- hexagonal KNbTe₂ in P6₃/mmc, No. 194: r2SCAN+rVV10 density 5.76 g/cm³, cohesive energy 3.96 eV/atom
- monoclinic Tl₄TiS₄ in P2₁/m, No. 11: r2SCAN+rVV10 calculated band gap 1.8 eV
- monoclinic ordered MgIn₀.₅Al₁.₅Te₂Se₂ in P2, No. 3: r2SCAN+rVV10 density 4.32 g/cm³, energy above competing phases 37 meV/atom, cohesive energy 3.60 eV/atom
- orthorhombic BaLaTi₂O₅N in Pmc2₁, No. 26: HSE06 formation energy -3.0 eV per atom
- triclinic HgIn₃₂Sn₈S₃₁ in P1, No. 1: r2SCAN bulk modulus 29 GPa
- monoclinic Sc₂O₂Se in P2₁/m, No. 11, chromium substituting for scandium (Cr_Sc): r2SCAN, against HSE06's band edges defect's acceptor level, above the valence-band top 1.81 eV, defect's deepest level, from the nearer band edge 1.19 eV
- trigonal B₃₇N₃₅ in P3m1, No. 156: r2SCAN formation energy -1.3 eV per atom
- orthorhombic TiAl₂ in Immm, No. 71: r2SCAN net magnetic moment 0.0 μB per atom